Computed values

gaseous FSO3H⁺ (doublet, cation of: fluorosulfonic acid) was studied in ωB97X-D3(BJ), where its Hirshfeld charge on F equals 0.08 e, its Hirshfeld charge on S equals 0.72 e, its Hirshfeld group charge of OH equals 0.24 e, its Hirshfeld charge on each O atom that bears no H equals -0.02 e, its Hirshfeld spin population ρ_spin(F) equals 0.00 and its Hirshfeld spin population ρ_spin(S) equals 0.01. the reaction CH3NCH* → CH3N* + CH* on Mo/Si-terminated tetragonal MoSi2(110) was studied in rev-vdW-DF2 (remark: this method missed its lab check), where its reaction barrier measured from the adsorbed reactant equals 1.26 eV. A surface Ti atom (bonded to 8 Si, and to C of the adsorbate; level with the adsorbate-free surface's top heavy atom) beside intact adsorbed W(CO)6 on bare C54-TiSi2(001) (coverage 0.64 per nm²) was studied in PBEsol ΔSCF on r²SCAN+rVV10 geometries (remark: its lab check passed, but had no case like this; the thin slab distorts; the surface is metastable, as it has a lower form; its calibration, in a metal, may not carry over; at best metastable, as a reacted form is lower), where its Fermi-referenced Ti 2p3/2 XPS binding energy calibrated to a single measured peak equals 453.84 eV. SrZrO3 perovskite ((111) film at -2% biaxial strain, space group P21/c, pseudocubic axes a ≤ b ≤ c, single domain at 0 K and fixed strain) was studied in LDA (remark: not checked against measurements), where its smallest eigenvalue of the static dielectric tensor equals 27.7, its middle eigenvalue of ε_static equals 28.1 and its largest principal static dielectric constant equals 32.6. Within optB88-vdW//r²SCAN+rVV10, an inhibitor layer of (dimethylamino)dimethyl(3,3,3-trifluoropropyl)silane (bound by SiMe2(C2H4CF3)(NMe2) + H* → SiC5H10F3* + C2H7N) on methylated amorphous SiO2 as a model for SiOCH, with 2.8 Si–CH3 nm⁻² and 1.4 OH nm⁻² (1.45 nm² cell) (remark: r2SCAN+rVV10 missed its lab check on layers' densities and losses; another form might fill its gaps; one patch of a glass that a learned potential made; the slab may have a lower form) is found to have a θ_sat, until sites run out or further molecules gain over 0.5 eV less than the first of 0.7 molecules per nm². Within B3LYP-D4/C-PCM with no outer waters, aqueous [Sr(NH3)(H2O)8]²⁺ (tricapped trigonal prismatic, singlet) is found to have a Sr–NH3 bond length of 2.722 Å, a minimum Sr–O(H2O) bond distance of 2.649 Å and a longest Sr–OH2 bond length of 2.796 Å. The reaction O-H* + Hf(NMe2)4 → O-Hf(NMe2)3* + HNMe2 (Hf(NMe2)4 = tetrakis(dimethylamido)hafnium) at a full inhibitor layer of butanethiol (bound by BuSH + OH* → C4H9S* + H2O; 2.7 per nm²) on amorphous TiO2 with 4.1 OH per nm² (1.46 nm² cell, gas at 10 Pa) was studied in transition-state theory on r²SCAN+rVV10 (remark: not checked against measurements; a lower path may exist; a surface atom is drawn up, over an unknown barrier; from a constrained structure, not a true saddle; one patch of a glass that a learned potential made; the top may be a constrained point on the way into the layer; with estimated vibrations), where its lg(A/s⁻¹) for the forward reaction of the adsorbed reactant, T = 250 °C equals 13.1 and its log10 k_fwd (k_fwd in s⁻¹, adsorbed reactant) at 250 °C equals -0.3. Within ωB97M-V//ωB97X-D3(BJ), gaseous NbF5(C2H4) (name: (ethylene)pentafluoroniobium) (remark: not checked against measurements; DFT may falsely share the charge between the ion's pieces) is found to have an adiabatic ionization energy (cation is a weakly bound complex of fragments) of 10.07 eV. D019 ZrNi3 (space group P63/mmc) (r2SCAN structure) was studied in PBEsol + Boltzmann transport with a constant mean free path (remark: the same calculation in r2SCAN missed its lab check; so anisotropic that a polycrystal's value can lie far from the mean), where its Hall carrier concentration nH at 295 K (from the magnitude of the mean RH) equals 3.39 ×10²² cm⁻³ and its Hall mobility at 295 K divided by the mean free path in nm equals 0.635 cm2/V·s. Within LDA, polar o-ZrO2 with 3.12% of the cations replaced by Ca and 1.56% of the O sites left vacant as compensation ((001) film at -1% biaxial strain, one quasi-random Zr31CaO63 cell) (remark: not checked against measurements) is found to have an a-axis lattice constant of 5.162 Å, a unit-cell parameter b of 4.970 Å and a c-axis lattice constant of 5.087 Å. Mo3Si thermal ALD with alternating MoCl4 and SiH3CH3 pulses, MoCl4 first, on Si-terminated Mo3Si(110) (doses: 10 Pa for 2 s then 100 Pa for 10 s, with 5 s purges) was studied in a mean-field microkinetic model on optB88-vdW//rev-vdW-DF2 (worse than guessing on published processes) (remark: this model missed its lab check; saturation is unsure, as dense layers rebuild the surface; no growth of Mo3Si, with solid C favoured; that may be false, as this functional puts deposition too far uphill), where its net Mo gain per ALD cycle at a substrate temperature of 300 °C equals 0.00 atoms/nm², its net Si gain per ALD cycle at a substrate temperature of 300 °C equals 0.00 atoms/nm², its net Mo gain per ALD cycle at a substrate temperature of 400 °C equals 0.00 atoms/nm² and its net Si gain per ALD cycle at a substrate temperature of 400 °C equals 0.00 atoms/nm². GeH2Br2⁺ → Br⁺ + GeH2Br in the gas phase was studied in ωB97M-V//ωB97X-D3(BJ) (remark: not checked against measurements), where its E_diss at 0 K equals 4.98 eV.